LDA on r2SCAN+rVV10 geometries predicts that a free-standing (100) film of 8 cation layers cut from anatase (I41/amd) TiO2 (2×1 cell, with 4 NH3 taken up on each face per 72 Å² cell) (remark: not checked against measurements; these methods wrongly put other TiO2 phases below rutile) has an excess energy over bulk rutile (space group P42/mnm) and isolated NH3 at 0 K of -40.5 meV per cation and a bulk transformation energy from rutile (P42/mnm) to the polymorph from which the slab was cut of -35.8 meV per cation.